| Formula | Symmetry | Theory | Bulk modulus [GPa] |
|---|---|---|---|
| BaPb$_{3}$Se$_{4}$ | #65 | PET-MAD-S 1.6 (machine-learned potential) | 46 |
| TiPdNi2Ge2 | P4mm | GGA-PBEsol | 169 |
| CsK3H4O4 | P1 | SevenNet-0 (machine-learned potential) | 23 |
| ScKTe$_{2}$ | #164 | GGA-PBEsol | 33 |
| Co$_{2}$Al$_{3}$ | #139 | HSE | 149 |
| K$_{2}$ThSnSeS$_{3}$ | #6 | PET-MAD-S 1.6+D3(BJ) (machine-learned potential) | 37 |
| PdAu3N | Pm-3m | SevenNet-l3i5 (machine-learned potential) | 200 |
| Li2CdSnSeSTe2 | Cm | GGA-PBEsol | 31 |
| Au$_{7}$Cu | #225 | MACE-MPA-0 (machine-learned potential) | 133 |
| YScAgIn | #216 | GGA-PBEsol | 76 |
| MgCdZnTe3 | R3m | GGA-PBEsol | 41 |
| SrMgIn2 | Fm-3m | PET-OMAD-S (machine-learned potential) | 36 |
| La$_{2}$AgPt$_{5}$Al$_{4}$ | #65 | GGA-PBEsol | 147 |
| BaLi$_{2}$AlS$_{4}$ | #23 | PET-OMAD-S (machine-learned potential) | 42 |
| BaIrPdO$_{6}$ | #149 | GGA-PBEsol | 93 |
| LaLuAg2Cu2Zn6 | Imm2 | PET-MAD-S 1.6 (machine-learned potential) | 88 |
| SnZrICl$_{5}$ | #1 | HSE | 8 |
| Zn2Cd3S3Te2 | R3m | PET-OMat-S (machine-learned potential) | 46 |
| ordered IrIn$_{0.5}$Al$_{0.5}$ | #123 | HSE | 223 |
| Hf$_{2}$NiS$_{4}$ | #8 | MACE-MPA-0+D3(BJ) (machine-learned potential) | 94 |
| Ca$_{4}$NSbTe | #63 | GGA-PBEsol | 50 |
| CsBC | #187 | r²SCAN | 108 |
| InGa$_{4}$As$_{2}$Sb$_{3}$ | #160 | PET-OMat-S (machine-learned potential) | 47 |
| PdNiSn$_{4}$ | #123 | PET-OMat-S (machine-learned potential) | 74 |